rev-vdW-DF2 run on POI2Br [C2/m, #12] finished: formation energy from the elements = -0.59 eV/atom